* tetragonal Co2PdGe2 (space group P4/mbm, tetragonal), (1 0 0) facet, 6.8 Å film: DFT-LDA electronic DOS in a window of about ±0.2 eV centered on the Fermi energy 0.946 states/eV per atom, spin polarization near the Fermi level -40.37 %, largest on-site spin moment 1.261 μB
* monoclinic Ni4CoO8 (space group C2/m, monoclinic), platinum dopant on a nickel site (Pt_Ni) (site 3 of 3), 1 in 8: HSE net magnetic moment of the simulation cell (spin only) 6 μB, largest on-site spin moment 1.582 μB
* tetragonal CuRuNb (space group I4mm, tetragonal), (1 1 0) facet, 6.8 Å film: BEEF-vdW work function Φ 4.78 eV
* tetragonal Pt4RhV5 (space group P4/mmm, tetragonal): SOGGA electronic DOS in a window of about ±0.2 eV centered on the Fermi energy 0.792 states/eV per atom
* hexagonal ZrHf3Mg3 (space group P6_3/m, hexagonal): MS2 electronic DOS in a window of about ±0.4 eV centered on the Fermi energy 0.835 states/eV per atom
* tetragonal NiPtFeMo (space group I-4m2, tetragonal), (1 0 0) facet, 3.6 Å film: r²SCAN (remark: doubtful) electronic DOS in a window of about ±0.2 eV centered on the Fermi energy 0.725 states/eV per atom, spin polarization near the Fermi level -15.29 %, largest on-site spin moment 3.256 μB
* orthorhombic Sn2AgSe3 (space group Immm, orthorhombic), (0 1 0) facet, 11.4 Å film: GGA-PBEsol surface energy 0.25 J/m²
* monoclinic CdCu2GeS3Se (space group Cm, monoclinic), (0 1 0) facet, 3.9 Å film: GGA-PBEsol surface energy 0.53 J/m²
* monoclinic MoSnSe4 (space group Cm, monoclinic), neutral tin-site vacancy (V_Sn), 36-atom cell: HSE12s electronic DOS in a window of about ±0.4 eV centered on the Fermi energy 0.379 states/eV per atom
* Mg6In2Ga (space group P-62m), (10-10) surface, 6.9 Å film: r2SCAN+SOC work function Φ 3.99 eV
* tetragonal FeCuSr2O3S (space group P4/nmm, tetragonal), yttrium dopant on a strontium site (Y_Sr) (9-fold site), 12.5% Y: GGA-PBEsol electronic DOS in a window of about ±0.4 eV centered on the Fermi energy 0.318 states/eV per atom, spin polarization near the Fermi level -66.01 %, net magnetic moment of the simulation cell (spin only) 14.99 μB, largest on-site spin moment 3.320 μB
* rhombohedral Ni9Ti2Y (space group R-3m, rhombohedral): N12 electronic DOS in a window of about ±0.4 eV centered on the Fermi energy 1.132 states/eV per atom
* hexagonal strontium telluride (space group P6_3/mmc, hexagonal): PBEsol+D3(BJ) enthalpy of formation -1.80 eV atom⁻¹
* monoclinic Mo2Zn3O9 (space group P2_1/m, monoclinic), lead dopant on a molybdenum site (Pb_Mo) (site 2 of 2), 1 in 4: DFT-LDA (remark: doubtful: it includes the strain energy of another functional's geometry) substitutional energy 9.47 eV
* ferroelectric lithium tantalate, bismuth dopant on a lithium site (Bi_Li), 12.5% Bi: BEEF-vdW (remark: doubtful: the moment doesn't fit the electron count, so bands are partly filled on this k-mesh) net magnetic moment of the simulation cell (spin only) 0.665 μB, largest on-site spin moment 0.087 μB
* monoclinic Zn3HgS2Te2 (space group Cm, monoclinic): SevenNet-l3i5 (machine-learned potential) volume 26.5 Å3/atom
* rhombohedral Co5Ir2 (space group R-3m, rhombohedral), (11-20) facet, 5.2 Å film: optB88-vdW net spin moment 1.30 μ_B/atom
* hexagonal Al3Pd2RhHf3 (space group P-62m, hexagonal), (10-10) facet, 6.2 Å film: HSEsol electronic DOS in a window of about ±0.2 eV centered on the Fermi energy 0.688 states/eV per atom
* tetragonal GaAu2BaSi (space group P4/nmm, tetragonal): MACE-MPA-0 (machine-learned potential) G_Hill 28.84 GPa, E_VRH 75.83 GPa, stiffness matrix element C11 106.3 GPa, stiffness matrix element C12 41.15 GPa, stiffness matrix element C13 55.39 GPa, stiffness matrix element C33 97.15 GPa
* hexagonal magnesium cyanamide (space group P6_3/mmc, hexagonal), (11-20) facet, 8.1 Å film: HSE computed minimum direct band gap 4.340 eV
* famatinite-type Ga3InP4, neutral phosphorus-on-gallium antisite defect (P_Ga) (site 1 of 2), 32-atom cell: r²SCAN (remark: doubtful) net magnetic moment of the simulation cell (spin only) 0.216 μB, largest on-site spin moment 0.031 μB
* triclinic Zr4Hf3CN6 (space group P1, triclinic), neutral hafnium-site vacancy (V_Hf) (site 1 of 3), 28-atom cell: DFT-LDA electronic DOS in a window of about ±0.4 eV centered on the Fermi energy 0.254 states/eV per atom
* orthorhombic SnCu2Tl2Se4 (space group Fmm2, orthorhombic), neutral thallium-on-tin antisite defect (Tl_Sn), 36-atom cell: r²SCAN average outward movement of the atoms coordinating the defect site 0.115 Å, maximum atomic displacement in the host lattice 0.121 Å
* tetragonal Ag3Y2Ba (space group P4/mmm, tetragonal), (1 1 0) facet, 5.2 Å film: HSE (remark: doubtful) electronic DOS in a window of about ±0.2 eV centered on the Fermi energy 0.814 states/eV per atom